Q: What does r2SCAN on HSE06 geometries give for Be$_{\mathrm{Al}}$ in corundum (Al$_2$O$_3$) (charge 0, spin 1/2, about C1 symmetry, nucleus: O with 3 Al at 1.79 to 1.86 Å, 2.7 Å from the atom with the most spin)?
A: The ¹⁷O quadrupole coupling constant is 3.49 MHz and the integrated spin magnetization in the atom's Voronoi volume is 0.033 electrons.

Q: What does HSE give for Cl$_{\mathrm{O}}$–Al$_{\mathrm{Zr}}$ in monoclinic ZrO$_2$ (No. 14) (charge +1, spin 1/2, on the O site with 3 Zr at a mean 2.09 Å, about C1 symmetry, nucleus: O with 1 Al at 1.97 Å and 3 Zr at 2.18 to 2.60 Å, 2.65 Å from the atom with the most spin) (remark: this charge is never the stable one; the sign means little, as η is near 1)?
A: The ¹⁷O quadrupole coupling constant is 1.50 MHz and the quadrupolar asymmetry parameter η$_Q$ is 0.99.

Q: What does DD-PBE0 on HSE06 geometries give for Lu on Hf's site next to Sc on Hf's site in monoclinic HfO2 (P21/c) (charge -1, spin 1/2, about C1 symmetry, nucleus: O with 3 Hf at 2.04 to 2.19 Å, 2.71 Å from the atom with the most spin) (remark: this charge is never the stable one; the sign means little, as η is near 1)?
A: The ¹⁷O quadrupole coupling constant is -1.57 MHz.

Q: What does r2SCAN on HSE06 geometries give for Na$_{\mathrm{Mg}}$ in MgO (No. 225) (charge 0, spin 1/2, about Cs symmetry, nucleus: O with 6 Mg at 2.09 to 2.13 Å, 2.9 Å from the atom with the most spin, mean of 2 alike) (remark: HSE06, which gave the structure, may spread the hole too far; its structure isn't quite that of the measured centre)?
A: The ¹⁷O quadrupole coupling constant is -0.66 MHz and the integrated spin magnetization in the atom's Voronoi volume is 0.037 electrons.

Task: estimate the r2SCAN on HSE06 geometries result for V$_{\mathrm{O}}$–Y$_{\mathrm{Hf}}$ in zircon-type HfSiO$_4$ (charge 0, spin 1/2, about Cs symmetry, nucleus: O with 1 Si at 1.62 Å and 2 Hf at 2.13 to 2.29 Å, 1.62 Å from the atom with the most spin, mean of 2 alike) (remark: this charge is never the stable one).
Answer: ¹⁷O quadrupole coupling constant -2.89 MHz and integrated spin magnetization in the atom's Voronoi volume 0.057 electrons

Q: What does r2SCAN on HSE06 geometries give for Si$_{\mathrm{Hf}}$–Sc$_{\mathrm{Hf}}$ in HfZrO$_4$ (No. 7) (polar orthorhombic phase, Hf and Zr in alternate (001) planes, charge 0, spin 1/2, about C1 symmetry, nucleus: O with 1 Si at 1.88 Å, 1 Hf at 2.10 Å and 1 Zr at 2.24 Å, 2.21 Å from the atom with the most spin) (remark: a lower, rearranged state exists)?
A: The ¹⁷O quadrupole coupling constant is -3.21 MHz and the integrated spin magnetization in the atom's Voronoi volume is 0.265 electrons.

Q: What does r2SCAN on HSE06 geometries give for S$_{\mathrm{O}}$–Fe$_{\mathrm{Ga}}$ in β-Ga$_2$O$_3$ (charge +2, spin 5/2, on the O site with 3 Ga at a mean 1.91 Å and the Ga site with 6 O at a mean 2.00 Å, about C1 symmetry, nucleus: O with 2 Ga at 1.85 to 1.87 Å and 1 Fe at 1.94 Å, 1.94 Å from the atom with the most spin)?
A: The ¹⁷O quadrupole coupling constant is 5.49 MHz and the integrated spin magnetization in the atom's Voronoi volume is 0.141 electrons.

Task: estimate the r2SCAN on HSE06 geometries result for Li on Zn's site next to Mg on Zn's site in wurtzite ZnO (P63mc) (charge 0, spin 1/2, about Cs symmetry, nucleus: O with 3 Zn at 2.01 to 2.02 Å, with the most spin).
Answer: ¹⁷O quadrupole coupling constant -2.77 MHz and integrated spin magnetization in the atom's Voronoi volume 0.322 electrons

Task: estimate the PBEsol on HSE06 geometries result for Y on Ti's site in rutile TiO2 (P42/mnm) (charge 0, spin 1/2, about C1 symmetry, nucleus: O with 3 Ti at 1.92 to 2.05 Å, 2.75 Å from the atom with the most spin) (remark: the sign means little, as η is near 1).
Answer: ¹⁷O quadrupole coupling constant 0.88 MHz

Task: estimate the r2SCAN on HSE06 geometries result for S$_{\mathrm{O}}$–Hf$_{\mathrm{Si}}$ in low quartz (SiO$_2$) (charge +1, spin 1/2, about C1 symmetry, nucleus: O with 1 Si at 1.61 Å and 1 Hf at 1.89 Å, 2.9 Å from the atom with the most spin).
Answer: ¹⁷O quadrupole coupling constant -2.67 MHz and integrated spin magnetization in the atom's Voronoi volume 0.020 electrons

Q: What does r2SCAN on HSE06 geometries give for Fe$_{\mathrm{La}}$ in hexagonal La$_2$O$_3$ (No. 164) (charge +3, spin 2, about C1 symmetry, nucleus: O with 1 Fe at 1.71 Å and 3 La at 2.47 to 2.50 Å, 1.71 Å from the atom with the most spin) (remark: this charge is never the stable one; a lower, rearranged state exists)?
A: The ¹⁷O quadrupole coupling constant is -7.99 MHz and the integrated spin magnetization in the atom's Voronoi volume is 0.079 electrons.

Q: What does r2SCAN on HSE06 geometries give for V$_{\mathrm{O}}$–F$_{\mathrm{O}}$ in ZrSiO$_4$ (No. 141) (charge 0, spin 1/2, about Cs symmetry, nucleus: O with 1 Si at 1.63 Å and 2 Zr at 2.14 to 2.29 Å, 5.11 Å from the atom with the most spin) (remark: this charge is never the stable one)?
A: The ¹⁷O quadrupole coupling constant is -2.68 MHz and the integrated spin magnetization in the atom's Voronoi volume is 0.007 electrons.